MgCeNi2P2 (P-3m1) / SevenNet-l3i5 (machine-learned potential) / stiffness matrix element C44: 52.94 GPa / Poisson's ratio from the Hill-averaged bulk and shear moduli: 0.343 / longitudinal wave speed cL in a polycrystal: 5.630 km/s / S-wave velocity of the polycrystalline material: 2.753 km/s / elastic Debye temperature θD: 369.1 K
TaZrSe2 (P63/mmc) / SevenNet-l3i5 (machine-learned potential) / stiffness matrix element C44: 7.46 GPa / Poisson's ratio from the Hill-averaged bulk and shear moduli: 0.365
YRu2Zn3 (P6/mmm) / PET-OMat-S (machine-learned potential) / stiffness matrix element C44: 57.83 GPa / Poisson's ratio from the Hill-averaged bulk and shear moduli: 0.348 / longitudinal wave speed cL in a polycrystal: 4.674 km/s / S-wave velocity of the polycrystalline material: 2.254 km/s / elastic Debye temperature θD: 294.1 K
hexagonal Ag₆CaLa₂ (P6/mmm, no. 191) / PET-OMat-S (machine-learned potential) / stiffness matrix element C44: 15.50 GPa / Poisson's ratio from the Hill-averaged bulk and shear moduli: 0.367 / longitudinal wave speed cL in a polycrystal: 2.999 km/s / S-wave velocity of the polycrystalline material: 1.375 km/s / elastic Debye temperature θD: 158.2 K